Calculated properties

reduced-density amorphous InGaZnO4 (ρ = 4.75 g cm⁻³), O atom (bonded to 2 In and 1 Zn; 3.01 Å from the defect) at an O vacancy (charge +2; the missing O was bonded to 1 In and 2 Zn; nearest metals In at 2.3 Å, Zn at 2.5 Å, Zn at 2.8 Å, Ga at 3.2 Å and Ga at 3.4 Å) by LAK on r2SCAN geometries (remark: such values missed their lab check; a learned potential made the glass) → oxygen-17 quadrupolar coupling C_Q -4.26 MHz